Computed values

crystal; space group; case; functional; remark; result
Sc-Hf compound ScHf₃; P6₃/mmc; Y_Sc, on 1 of 6 sublattice sites; GGA-PBE; -; "lattice constant a 6.463 Å; lattice constant c 5.071 Å; mean distance from the doped site to its 12 nearest neighbours 3.226 Å; change in volume per atom 1.210 %"
CsI3; Pnma; (001) surface, 5.0 Å film; GGA-PBE; -; electron affinity 4.0 eV
rutile tungsten dioxide (001); -; 6.8 Å thick layer; GGA-PBE; -; surface energy 1.6 J/m²
CsKCd₂Cl₆ (cesium potassium cadmium chloride); Fm3̄m; -; GGA-PBEsol; -; "shear modulus (Hill average) 15.25 GPa; Young's modulus (Hill average) 40.07 GPa; highest zone-centre vibration of the computed cell 297.9 cm⁻¹; Poisson's ratio (Hill average) 0.314; longitudinal speed of sound in a polycrystal 3.932 km/s; transverse speed of sound in a polycrystal 2.049 km/s"
H₄Pb₂CuO₄Br₂; P4mm; -; SevenNet-0 (machine-learned potential); -; bulk modulus 27 GPa
Ga₃AsSb₂; I4̄m2; neutral As_Sb, 30-atom supercell, elemental reference states; PBEsol+D3(BJ); doubtful: it includes the strain energy of another functional's geometry; formation energy -0.2 eV
Be-V-Mn compound BeVMn; Ama2; -; MACE-MPA-0 (machine-learned potential); -; bulk modulus 184 GPa
Mg₂SnSiO₆; R3; Sb_Si, on 1 of 4 sublattice sites; GGA-PBEsol; doubtful; substitution energy 5.5 eV
Sr-Ca compound Sr₇Ca; Fm3̄m; -; MACE-MPA-0 (machine-learned potential); -; bulk modulus 13 GPa
4H-PbI2; P63mc; sheet, 1 layer; r²SCAN+D3(BJ); -; cleavage energy 0.2 J/m²
cubic antiperovskite Ba₃NAs; -; -; PET-OMAD-S+D3(BJ) (machine-learned potential); -; volume 29 Å³ per atom
Li-Y-Bi compound Li₃YBi₂; P3̄m1; -; GGA-PBE; -; density of states within about 0.4 eV of the Fermi level 0.086 states/eV per atom
HfZrS₄ (hafnium zirconium sulfide); C2/m; nanosheet, 2 monolayers; PBE0@PBE; -; ionization potential 7.2 eV
2H-WSSe; -; nanosheet, 1 layer thick; r²SCAN+D3(BJ); doubtful; ionization potential 6.0 eV
CoNiPt₆Si₈ (cobalt nickel platinum silicide); Cm; -; PET-OMat-S (machine-learned potential); -; "transverse speed of sound in a polycrystal 2.518 km/s; elastic Debye temperature 344.9 K"
indium arsenide; -; film with its surfaces parallel to the (110) planes, around 9 Å in thickness; revTPSS; -; computed band gap 1.0 eV